First-principles data

| Compound | System | Functional | Remark | Ru 3d5/2 binding energy (referenced to the Fermi level, calibrated to one measured line) [eV] | ΔBE(Ru 3d5/2) vs. the substrate peak [eV] | ΔBE_initial(Ru 3d5/2) vs. substrate peak [eV] | Ru 3d5/2 final-state shift vs. the substrate line [eV] |
|---|---|---|---|---|---|---|---|
| Ru(0001), with a full layer of H in fcc hollows | surface Ru atom (bonded to 2 H and 9 Ru, and to O of the adsorbate; level with the adsorbate-free surface's top heavy atom; one of 2 alike) beside reacted Co(CO)3(NO) (turned into C3HCoNO4 (with H from the slab, on H and Ru)), coverage 0.99 per nm² | r2SCAN ΔSCF on r2SCAN+rVV10 geometries | its lab check passed, but had no case like this; other products may be lower | 279.95 | -0.04 | 0.01 | -0.05 |